Calculated properties

With the study of doping limits (r²SCAN+rVV10, against HSE06's band edges), we obtain for ScIn3S6 in #141 a Fermi-level limit for hole doping, measured upward from the top of the valence band of 0.93 eV and an n-type doping limit below the CBM of -0.32 eV.

Calculations on CuIn5S8 in #111 with the study of doping limits (r²SCAN, against HSE06's band edges) yield a Fermi-level limit for hole doping, measured upward from the top of the valence band of 0.89 eV and an n-type doping limit below the CBM of -0.14 eV.

With the study of doping limits (r²SCAN, against HSE06's band edges), we obtain for NaNdO2 in #166 a Fermi-level limit for hole doping, measured upward from the top of the valence band of 1.41 eV and an n-type doping limit below the CBM of 1.39 eV.

Calculations on CsMgScTe3 in #63 with the study of doping limits (r²SCAN+rVV10, against HSE06's band edges) yield a Fermi-level limit for hole doping, measured upward from the top of the valence band of -0.04 eV, an n-type doping limit below the CBM of 0.02 eV and a max(n-type doping limit below CBM, p-type doping limit above VBM) of 0.02 eV.

With the study of doping limits (r²SCAN, against HSE06's band edges), we obtain for Zn3BeTe4 in #121 a Fermi-level limit for hole doping, measured upward from the top of the valence band of -0.63 eV and an n-type doping limit below the CBM of 0.94 eV.

Calculations on CuZn2AlSe4 in #82 with the study of doping limits (r²SCAN, against HSE06's band edges) yield a Fermi-level limit for hole doping, measured upward from the top of the valence band of 0.32 eV, an n-type doping limit below the CBM of 0.85 eV and a minimum of the electron and hole doping limits of 0.32 eV.

Calculations on BaTiTeO6 in #163 with the study of doping limits (r²SCAN, against HSE06's band edges) yield a Fermi-level limit for hole doping, measured upward from the top of the valence band of 2.11 eV.

With the study of doping limits (r²SCAN, against HSE06's band edges), we obtain for MgSeO4 in Cmcm a Fermi-level limit for hole doping, measured upward from the top of the valence band of 1.26 eV.

With the study of doping limits (r²SCAN+rVV10, against HSE06's band edges), we obtain for ordered Mg0.2Zn0.8Te in #82 a Fermi-level limit for hole doping, measured upward from the top of the valence band of -0.28 eV, an n-type doping limit below the CBM of 0.54 eV and a minimum of the electron and hole doping limits of -0.28 eV.

With the study of doping limits (r²SCAN+rVV10, against HSE06's band edges), we obtain for Y2MgTe4 in #166 a Fermi-level limit for hole doping, measured upward from the top of the valence band of 0.66 eV, an n-type doping limit below the CBM of 0.43 eV and a max(n-type doping limit below CBM, p-type doping limit above VBM) of 0.66 eV.

With the study of doping limits (r²SCAN+rVV10, against HSE06's band edges), we obtain for ZrSe2S in #11 a Fermi-level limit for hole doping, measured upward from the top of the valence band of -0.30 eV.

With the study of doping limits (r²SCAN, against HSE06's band edges), we obtain for Ti3SnO8 in P2/m a Fermi-level limit for hole doping, measured upward from the top of the valence band of 1.26 eV and an n-type doping limit below the CBM of 0.01 eV.

Calculations on LiCaAs in #216 with the study of doping limits (r²SCAN, against HSE06's band edges) yield a Fermi-level limit for hole doping, measured upward from the top of the valence band of 0.44 eV, an n-type doping limit below the CBM of 2.80 eV and a minimum of the electron and hole doping limits of 0.44 eV.

Calculations on AlSe in P63/mmc with the study of doping limits (r²SCAN+rVV10, against HSE06's band edges) yield a Fermi-level limit for hole doping, measured upward from the top of the valence band of -0.27 eV and an n-type doping limit below the CBM of -0.92 eV.

Calculations on BaMg2Sb2 in #164 with the study of doping limits (r²SCAN+rVV10, against HSE06's band edges) yield a Fermi-level limit for hole doping, measured upward from the top of the valence band of -0.14 eV, an n-type doping limit below the CBM of -0.55 eV and a minimum of the electron and hole doping limits of -0.55 eV.

Calculations on Ga4GeSb2Se in #82 with the study of doping limits (r²SCAN+rVV10, against HSE06's band edges) yield a Fermi-level limit for hole doping, measured upward from the top of the valence band of 0.03 eV and an n-type doping limit below the CBM of 0.41 eV.